Crystal	System	Theory	Remark	IAO-derived net atomic charge q(O) in the ground state [e]
orthorhombic Hf0.5Zr0.5O2(100)/amorphous SiO2 stack	O atom (bonded to 1 Si at 1.62 Å and 1 Hf at 2.11 Å with an angle of 100°; 4.8 Å from the defect's centre; 0.8 Å into the amorphous SiO2 from the interface) at an O vacancy with 2 La in place of Hf and Zr beside it (charge -2; 0.8 Å into the orthorhombic Hf0.5Zr0.5O2 from the interface) in a stack	HSE06	one small model of the interface; the alloy is an ordered stand-in	-0.86